First-principles data

Crystal	Case	Functional	Remark	Result
non-crystalline InGaZnO4	In atom (bonded to 6 O at 2.11 to 2.33 Å), sample 4, generated by quenching, no defect introduced	r²SCAN with semicore states	such values missed their lab check, which had only other elements; a learned potential made the glass	quadrupole coupling C_Q of ¹¹⁵In -168 MHz
a-In–Ga–Zn–O with cation ratio In:Ga:Zn = 10:1:1	In atom (bonded to 5 O at 2.08 to 2.33 Å), sample 1, generated by quenching, no defect introduced	r2SCAN	such values missed their lab check, which had only other elements; a learned potential made the glass	quadrupole coupling C_Q of ¹¹⁵In 350 MHz; field-gradient asymmetry η 0.35
amorphous indium-zinc oxide (1:2 In:Zn)	In atom (bonded to 6 O; 2.56 Å from the defect) at interstitial H (charge -1; as a hydroxyl; nearest metals In at 2.6 Å, Zn at 2.7 Å, In at 2.8 Å, Zn at 2.8 Å and Zn at 2.9 Å)	HSE06 on r²SCAN geometries	such values missed their lab check, which had only other elements; a learned potential made the glass; metals trap two of the electrons, and in HSE06 such forms are almost never as stable as charge +1; includes a lasting rearrangement of the glass	quadrupole coupling C_Q of ¹¹⁵In -149 MHz
a-In–Ga–Zn–O with cation ratio In:Ga:Zn = 5:1:6	In atom (bonded to 4 O at 2.05 to 2.10 Å), sample 2, generated by quenching, no defect introduced	LAK on r²SCAN geometries	such values missed their lab check, which had only other elements; a learned potential made the glass	quadrupole coupling C_Q of ¹¹⁵In 157 MHz
a-In–Ga–Zn–O with cation ratio In:Ga:Zn = 3:1:2	In atom (bonded to 5 O and 1 H; to 6 O without the defect; 1.87 Å from the defect) at an O vacancy holding one H (charge -1; as H on metal; the missing O was bonded to 2 In and 2 Zn; nearest metals In at 1.3 Å, In at 1.7 Å, In at 2.8 Å, Zn at 3.8 Å and Ga at 3.8 Å)	HSE06 on r²SCAN geometries	such values missed their lab check, which had only other elements; a learned potential made the glass; metals trap two of the electrons, and in HSE06 such forms are almost never as stable as charge +1	quadrupole coupling C_Q of ¹¹⁵In 121 MHz
a-In–Ga–Zn–O with cation ratio In:Ga:Zn = 2:1:1	In atom (bonded to 6 O at 2.12 to 2.31 Å), sample 6, generated by quenching, no defect introduced	LAK on r²SCAN geometries	such values missed their lab check, which had only other elements; a learned potential made the glass	quadrupole coupling C_Q of ¹¹⁵In 198 MHz
a-In–Ga–Zn–O with cation ratio In:Ga:Zn = 4:2:3	In atom (neighbours O at 2.14, 2.16, 2.16, 2.27 and 2.34 Å; H at 1.99 Å; nearest metal Ga at 3.12 Å; 1.99 Å from the defect) at an O vacancy holding one H (charge +1; as H on metal; the missing O was bonded to 3 In; nearest metals In at 2.1 Å, In at 2.2 Å, In at 2.4 Å, In at 3.1 Å and In at 3.2 Å)	r2SCAN	such values missed their lab check, which had only other elements; a learned potential made the glass	quadrupole coupling C_Q of ¹¹⁵In 169 MHz; field-gradient asymmetry η 0.82
non-crystalline In2O3	In atom (bonded to 6 O; 2.57 Å from the defect) at interstitial H (charge +1; as a hydroxyl; nearest metals In at 2.6 Å, In at 2.6 Å, In at 2.7 Å, In at 3.1 Å and In at 3.3 Å)	HSE06 on r²SCAN geometries	such values missed their lab check, which had only other elements; a learned potential made the glass; the sign means little, as η is near 1	quadrupole coupling C_Q of ¹¹⁵In -148 MHz